DFT results

Crystal, Space group, expt., Functional, Result
CuNpI6, C2/m, -, r2SCAN+rVV10, formation energy -0.7 eV/atom
Sr2YInS5, "Cmc2_1, #36", -, hybrid DFT (HSE06), calculated least direct gap 2.83 eV; calculated band gap with spin-orbit coupling 2.82 eV
C12H16Br2N2Na2O7S2, "C2, #5", -, r2SCAN+rVV10, nearest neighbours (O–H) 0.97 Å; nearest neighbours (C–H) 1.08 Å; nearest neighbours (C–C) 1.39 Å; nearest neighbours (O–S) 1.45 Å; nearest neighbours (N–S) 1.59 Å; nearest neighbours (N–Br) 1.90 Å
Ta2VPd8, "C2/m, #12", -, DFT (r2SCAN), net magnetic moment 0.0 μB/atom
bixbyite Al2O3, -, "Al2O3 (α, R-3c): formation enthalpy -1675.7 kJ/mol", DFT (r2SCAN), formation energy -3.3 eV/atom
C20H17N3O3, "P1, #1", -, r2SCAN+rVV10, gap slope with pressure 78.0 meV/GPa; calculated gap slope with log volume -0.93 eV; calculated least direct gap slope with log volume -1.10 eV; hydrostatic bulk modulus 12.0 GPa
Zr2Au3Ga, "Fmmm, #69", -, DFT (r2SCAN), width of hyperbolic range 0.00 eV; mean interband ε2 from 800 to 2500 nm 29
Ca2Ga2Ge, "C2/m, #12", -, DFT (r2SCAN), colour CIELAB (L*) 79; colour CIELAB (a*) -2; colour CIELAB (b*) 0.00; colour CIELAB (C*) 2
Na3Cr3SnS8, "R-3m, #166", -, DFT (r2SCAN), net magnetic moment 0.0 μB/atom
Ce2O(AsO4)2, Cmce, -, DFT (r2SCAN), nearest neighbours (As–O) 1.66 Å; nearest neighbours (Ce–O) 2.07 Å
Cu4Ag, "Pmmn, #59", -, DFT (r2SCAN), permittivity at 633 nm (ε1) -11; permittivity at 633 nm (ε2) 7.1
Cs2RbIrBr6, Fm-3m, -, r2SCAN+rVV10, "electrons per atom (filled shells, Br 4p) 5.5; band centre from the valence band top (filled shells, Br 4p) -2.29 eV"
BaNi2(PO4)2, "R-3, #148", "Néel temperature 23.5 K (single crystal, elastic neutron scattering)", r2SCAN+U, Neel temperature 11 K; mean field temperature 23 K; Curie Weiss temperature -22 K; magnon bandwidth 5.9 meV; fastest magnon speed 3.4 km/s; slowest magnon speed 0.14 km/s
RbFeOsP2, "I-4m2, #119", -, DFT (r2SCAN), states at Fermi level with spin-orbit coupling 0.47 per eV per atom; cohesive energy with spin-orbit coupling 4.46 eV/atom
Ca5Sn2Bi6, "Pbam, #55", -, r2SCAN+rVV10, "band centre from the Fermi level (filled shells, Bi 6p) -2.36 eV"
SrY4Mg5, P4/mmm, -, DFT (r2SCAN), volume 29 Å³/atom